Calculated properties

CaGa4 in I4/mmm (on the lattice of NaGa4) was studied in DFT-PBE, where its near-Fermi-level density of states (DOS, window half-width ≈ 0.2 eV) equals 0.328 states/eV per atom, its Drude plasma energy ħω_p averaged over directions equals 5.627 eV, its in-plane Drude plasma frequency equals 6.264 eV, its c-axis unscreened plasma energy equals 4.062 eV, its directionally averaged resistivity–mean free path product equals 14.76 10⁻¹⁶ Ω m² and its product of resistivity and electron mean free path in the ab plane equals 12.58 10⁻¹⁶ Ω m².

Within DFT (LDA), rock-salt VC in Fm-3m is found to have a near-Fermi-level density of states (DOS, window half-width ≈ 0.2 eV) of 0.547 states/eV per atom and a Fermi velocity averaged over the Fermi surface of 4.780 10⁵ m/s.